{"formula": "unsupported 6-cation-layer HfO2 (110) slab cleaved from the tetragonal P42/nmc phase", "case": "indexed on a 3.6 × 3.6 × 5.2 Å cell, with 1 × (O added as a peroxide) on each face per 26 Å² cell", "xc": "PBEsol on r2SCAN+rVV10 geometries", "remark": "not checked against measurements; it may have no barrier to the lower form; the bare film was held to its symmetry; only metastable", "E_ads per O bound as peroxide (vs. bare film + O2, negative if favorable) [eV]": -0.255}